Simulation summary

formula & case & method & remark & result \\
\hline
α-Al2O3(0001) with a hydroxylated surface: terminal OH 5.1 nm⁻², bridging OH 5.1 nm⁻² & reaction O-H* + ZrCp(NMe2)3 → O-Zr(C5H5)(NMe2)2* + HNMe2 (first ligand exchange), 1.37 nm² slab cell & ωB97M-V//r²SCAN+rVV10 & not checked against measurements; other bonds change too & reaction energy (from the separated reactants to the separated products) -1.43 eV; reaction energy (from the separated reactants to the adsorbed products, before desorption) -2.31 eV; desorption energy of the gaseous product 0.88 eV \\
the reaction PH2* → PH* + H* on Al/Ru-terminated RuAl(110) & - & r²SCAN+rVV10//rev-vdW-DF2 & not checked against measurements; the slab's lower magnetic state isn't used & reaction energy (each species adsorbed separately) -0.39 eV \\
LaF3(0001) & ligand transfer F* + AlCl2(CH3) → Cl* + AlFCl(CH3), which hands Cl to a top La atom (originally bonded to 9 F), 1.33 nm² cell & RPBE//r²SCAN+rVV10 & not checked against measurements; other bonds change too & reaction energy (from the separated reactants to the separated products) -0.12 eV; reaction energy (from the separated reactants to the adsorbed products, before desorption) -1.49 eV; desorption energy of the gaseous product 1.37 eV \\
hydroxylated monoclinic ZrO2(-111), with 4.5 bridging OH per nm² & reaction O-Zr(NEt2)3* + H2O → O-Zr(NEt2)2(OH)* + HNEt2 (co-reactant's ligand exchange; following O-H* + Zr(NEt2)4 → O-Zr(NEt2)3* + HNEt2; the grafted Zr is bonded to two O of the surface), periodic cell with a 1.33 nm² cross section & RPBE//r²SCAN+rVV10 & not checked against measurements; other bonds change too & reaction energy (from the separated reactants to the separated products) -2.12 eV; reaction energy (from the separated reactants to the adsorbed products, before desorption) -0.29 eV \\
reaction Cu(hfac)(vtms)* → Cu(hfac)* + vtms* on Al/Cu-terminated η2-CuAl(001) (axes b < c < a) & hfac: hexafluoroacetylacetonate, vtms: vinyltrimethylsilane, SiC5H12 & rev-vdW-DF2 & this method puts whole depositions too far uphill & reaction energy (each species adsorbed separately) -0.63 eV \\
decomposition of adsorbed CH3OH to adsorbed CH3 and adsorbed OH on Rh(111) with 11.9 preadsorbed F atoms per nm² & simulation cell of 1.01 nm² in the surface plane & optB88-vdW//rev-vdW-DF2 & not checked against measurements & reaction energy (each species adsorbed separately) 1.22 eV \\
the reaction HiPr-amd* → iPr-amd* + H* on Al-terminated Ni2Al3(10-11) & HiPr-amd: N,N'-diisopropylacetamidine, iPr-amd: N,N'-diisopropylacetamidinate & r²SCAN+rVV10//rev-vdW-DF2 & not checked against measurements & reaction energy (each species adsorbed separately) -0.61 eV \\
pristine α-quartz SiO2(0001) reconstructed to close the surface with siloxane bridges & reaction ZrCl4 → ZrCl3* + Cl* (dissociative adsorption), periodic cell with a 1.44 nm² cross section & HSE06-D3(BJ)//r²SCAN+rVV10 with a ωB97M-V cluster correction & not checked against measurements; another bond may react more easily; may be largely strain & reaction energy (from the separated reactants to the product) 3.22 eV \\
the reaction Hf(CH3)Cp2* → Hf(CH3)(Cp)* + (Cp)* on Si-terminated HfSi(210) (axes b < c < a) & - & RPBE//rev-vdW-DF2 & this method puts whole depositions too far uphill & reaction energy (each species adsorbed separately) -0.83 eV \\
the reaction Hf(CH3)2Cp2* + H* → Hf(CH3)2(Cp)* + CpH* on Hf/N-terminated HfN(100) & - & rev-vdW-DF2 & this method puts whole depositions too far uphill; an adsorbed state has a lower form, perhaps behind a barrier & reaction energy (each species adsorbed separately) -1.13 eV \\
a-WO3 & reaction W-O + HBr → W-Br + H-O of one molecule with one W-O bond, representative W–O bond, 1.69 Å long, attacked W 5-coordinated by O, leaving O 1-coordinated by W & rev-vdW-DF2 on r²SCAN+rVV10 geometries & the same calculation in r2SCAN+rVV10 missed its lab check on reaction energies; a learned potential made the glass; its cells are open ones, with large voids; the search is unsure in glasses with a metal; the attacked bond doesn't fully break & reaction energy (from the free gas and the empty glass, negative if favourable) -0.17 eV \\
the reaction Al(CH3)3Cl* + WO2Cl* → Al(CH3)2Cl* + WO2(CH3)Cl* on W(110) & - & RPBE//rev-vdW-DF2 & this method puts whole depositions too far uphill; a bond is so stretched that an adsorbate may be little more than its pieces & reaction energy (each species adsorbed separately) -0.09 eV \\
reaction CH3* → CH2* + H* on Ni-terminated δ-Ni2Si(100) (axes b < a < c) precovered with 7.6 CH3 per nm² & simulation cell of 1.05 nm² in the surface plane & r²SCAN+rVV10//rev-vdW-DF2 & not checked against measurements; the layer rearranges into a higher form than its reference, and a lower one may exist; the search may have missed a lower arrangement of the layer & reaction energy (each species adsorbed separately) 0.26 eV \\
TiN (100) surface, no adsorbates & etch step *Ti + *NH2 + HBr(g) → *Ti-Br + NH3(g) (HBr turning NH2 into NH3; once the site has reacted with 2 HBr), lateral cell area of 1.16 nm² & RPBE//r²SCAN+rVV10 & not checked against measurements; other bonds change too & reaction energy (from the separated reactants to the separated products, at the best site found) -1.30 eV \\
Ge(111) with H termination away from the reaction site & reaction Br* + H* → HBr(g) (recombinative desorption) at two neighbouring top atoms (Ge-Br and Sn-H), 1.25 nm² slab cell & RPBE//r²SCAN+rVV10 & not checked against measurements & reaction energy (to the separated products) 1.36 eV \\
HN(CH3)2* → N(CH3)2* + H* on D0₂₃-ZrAl3(110), Al-terminated & - & RPBE//rev-vdW-DF2 & not checked against measurements & reaction energy (each species adsorbed separately) -0.47 eV \\
elementary step Ir(cyclo[C(CH2CH2)CHCHCHCH])(COD)* → Ir(COD)* + cyclo[C(CH2CH2)CHCHCHCH]* over Ir(100) & cod: 1,5-cyclooctadiene & r²SCAN+rVV10//rev-vdW-DF2 & this method puts whole depositions too far uphill; an adsorbate's ring lies on the surface, and has nearly left its metal & reaction energy (each species adsorbed separately) -1.08 eV \\
Ge(111):H with one H per top Ge & etch step (*Ge)SiCl3 + Cl(g) → *Ge• + SiCl4(g) (Cl• breaking the last Si-Ge back bond, from the Si side), lateral cell area of 1.25 nm² & rev-vdW-DF2//r²SCAN+rVV10 & not checked against measurements; without the halogen atom's spin-orbit coupling & reaction energy (from the separated reactants to the separated products, at the best site found) -1.76 eV \\
a-InGaZnO4 & reaction In-O + H2 → In-H + H-O of one molecule with one In-O bond, at one typical 2.26 Å bond of the attacked InO6 unit, leaving-group O attached to 2 Zn and 2 In, its other bonds at 90°, 99° and 132° to this one & PBE0-D3(BJ) on r²SCAN+rVV10 geometries & the same calculation in r2SCAN+rVV10 missed its lab check on reaction energies; a learned potential made the glass; other bonds change too; the search is unsure in glasses with a metal; reducing the cations instead may be far more favourable & reaction energy (from the free gas and the empty glass, negative if favourable) 0.94 eV \\
*CH3CH2CH3 → *CH3CHCH3 + *H on the Si/Ti-terminated Ti5Si3(0001) facet & - & RPBE//rev-vdW-DF2 & not checked against measurements; the program warned about an electronic state & reaction energy (each species adsorbed separately) -1.19 eV \\
amorphous SiO2 (OH/Si = 1/6, modeled as Si36O75H6) & reaction Si-O + HBr → Si-Br + H-O of one molecule with one Si-O bond, one bond selected for low E_product, r = 1.61 Å, θ(Si–O–Si) = 141°, nearest neighbors of attacked Si: 4 O, of leaving O: 2 Si & r²SCAN+rVV10 & this method missed its lab check on reaction energies; the glass is a bond-switching model & reaction energy (from the free gas and the empty glass, negative if favourable) -0.13 eV \\
the reaction Al(Me-amd)(C2H5)* → Al(C2H5)* + Me-amd* on Al/Cu-terminated θ-CuAl2(101) & Me-amd: N,N'-dimethylacetamidinate & rev-vdW-DF2 & this method puts whole depositions too far uphill & reaction energy (each species adsorbed separately) 0.26 eV \\
dissociation of adsorbed AlH2(CH2CHCH2) into adsorbed AlH2 and CH2CHCH2 on the Al-terminated NiAl(100) surface & - & rev-vdW-DF2 & this method puts whole depositions too far uphill & reaction energy (each species adsorbed separately) -0.49 eV \\
*SiI3 → *SiI2 + *I on the Co/Si-terminated CoSi2(110) facet & - & RPBE//rev-vdW-DF2 & not checked against measurements; an adsorbate has partly split & reaction energy (each species adsorbed separately) -0.22 eV \\